Calculated properties

[PBEsol] SiO2 (amorphous, surface OH: 4.1 nm⁻²), band of the Si-O stretch of O bonded to Hf and Si (mixed with the Si-O stretch of OH bonded to Si; one mode per cell) at the reacting site before the step O-H* + O-Hf(C5H5)(NMe2)2* → (O)2Hf(C5H5)(NMe2)* + HNMe2 (earlier: HfCp(NMe2)3 binds at O-H and loses NMe2 as HNMe2), in-plane cell area of 1.5 nm² (remark: one small patch, and a learned potential made the glass): mean length of the stretching bonds = 1.626 Å
[r2SCAN] a-InGaO (In:Ga = 1:5), Ga atom (bonded to 4 O; 3.41 Å from the defect) at an O vacancy holding one H (charge -1; as H on metal; the missing O was bonded to 1 In and 2 Ga; nearest metals Ga at 1.8 Å, In at 2.1 Å, Ga at 2.1 Å, Ga at 3.4 Å and Ga at 3.6 Å) (remark: such values missed their lab check; a learned potential made the glass; metals trap two of the electrons, and in HSE06 such forms are almost never as stable as charge +1): quadrupole coupling C_Q of ⁷¹Ga = -21.6 MHz, field-gradient asymmetry η = 0.20
[r2SCAN] interstitial Bi in amorphous Ti37Al27C36, seeded in the largest open-volume sites and relaxed, site-averaged (remark: a learned potential made the glass): magnetic moment of Bi (at the easiest hop's saddle) = 0 μB, distance from Bi to its nearest atom (at the easiest hop's saddle) = 2.63 Å
[r²SCAN+rVV10] distorted cubic TaN(100) without adsorbates, C atom (in CF2; bonded to 2 F, and to 2 Ta of the surface) of reacted CF3 (split into CF2 (on Ta) and F (on Ta)), θ = 0.65 nm⁻² (remark: the thin slab distorts; the surface is metastable, as it has a lower form; other products may be lower): shortest bond length C-F = 1.38 Å, longest bond length C-F = 1.39 Å, bond length C-Ta (to the surface) = 2.25 Å, height above the adsorbate-free surface's top heavy atom = 1.4 Å
[r²SCAN+rVV10] fluorinated monoclinic ZrO2(-111), with 18.0 F per nm², ligand transfer F* + AlCl2(CH3) → Cl* + AlFCl(CH3), which hands Cl to a top Zr atom (originally bonded to 5 F and 3 O), 1.33 nm² cell (remark: the starting site has a lower form; the surface is metastable, as it has a lower form): length of the new Cl-Zr bond in the product = 2.36 Å
[LC-ωPBE-D3(BJ)/SMD//B3LYP-D4] rupture of the B-N bond of the B(NH2)2-NHB(NH2)2 cluster model of BN by water, aqueous, associative pathway in pure water, 3 extra explicit H2O (remark: this method missed its lab check; in ωB97M-V/SMD it lies below a neighboring minimum, so is no barrier from that side): Gibbs energy of the second transition state relative to the separated reactants (H transfer, 25 °C) = 36.5 kJ/mol, Gibbs energy of the third transition state relative to the separated reactants (H transfer, 25 °C) = 33.4 kJ/mol
[HSE06-D3(BJ)//r²SCAN+rVV10 with a CCSD(T) cluster correction] 4H-SiC(000-1), with one H on each top C atom, etch step (*Si)3CH + I(g) → (*Si)3C• + HI(g) (I• taking H), 0.98 nm² cell (remark: not checked against measurements; on the hexagonally stacked one of this polytype's two terraces; without the halogen atom's spin-orbit coupling): reaction energy (from the separated reactants to the separated products) = 1.16 eV
[a mean-field microkinetic model on rev-vdW-DF2 (worse than guessing on published processes)] ZrSi2 by thermal ALD from ZrBr4 (first pulse) and Si2H6 (second pulse) on the Si-terminated ZrSi2(021) surface (axes c < a < b), doses: 10 Pa for 2 s then 100 Pa for 10 s, with 5 s purges (remark: this model missed its lab check; some by-products' volatility is assumed; self-limited growth): net Si growth per cycle (400 °C) = 1.2 atoms/nm², net Zr growth per cycle (400 °C) = 0.59 atoms/nm²
[rev-vdW-DF2] the reaction SiH2I2* → SiHI2* + H* on Si-terminated TaSi2(10-12) precovered with 6.5 I per nm², 1.53 nm² cell (remark: this method missed its lab check on clean surfaces' barriers; the barrier may be far too high, as the path may not begin at the reactant's lowest pose; the surface itself rearranges; the search may have missed a lower arrangement of the layer; a lower path, on which other bonds change too, may exist; it binds differently on the clean surface; the clean surface's value is doubtful): energy of the transition state less that on the clean surface, both relative to the gas = 2.91 eV
[HSE06 on r²SCAN geometries] amorphous In-Ga oxide (In:Ga = 1:2), O atom (bonded to 2 In and 1 Ga; 3.11 Å from the defect) at interstitial H (charge -1; as H on metal; nearest metals Ga at 1.6 Å, Ga at 1.8 Å, Ga at 2.9 Å, Ga at 3.1 Å and In at 3.2 Å) (remark: such values missed their lab check; a learned potential made the glass; usually not the lowest form at this charge; includes a lasting rearrangement of the glass): quadrupole coupling C_Q of ¹⁷O = 5.20 MHz
[r2SCAN] anatase (TiO2), chromium replacing titanium (Cr_Ti), M_tot = 1 μ_B at q = +3, M_tot = 2 μ_B at q = +2 (remark: the same atoms are lower as another defect; the spin is unsure; a lower electronic state was found; the carrier changes its orbital on the way; such barriers missed their lab check, and real ones can be far lower): Marcus capture barrier (electron capture at charge +3) = 0.41 eV
[r2SCAN] a-InGaO (In:Ga = 3:1), O atom (bonded to 2 In and 1 Ga; 2.94 Å from the defect) at an O vacancy holding one H (charge +1; as H on metal; the missing O was bonded to 3 In and 1 Ga; nearest metals In at 2.1 Å, In at 2.1 Å, Ga at 2.4 Å, In at 2.6 Å and In at 3.6 Å) (remark: not checked against measurements; a learned potential made the glass; without the cell's charged background, about 0.2 eV higher per unit of positive charge; with the core hole its sign may differ): initial-state O 1s binding-energy shift (relative to its element's mean in the defect-free film) = -0.20 eV, initial-state O 1s binding-energy shift (relative to the same atom without the defect) = 0.03 eV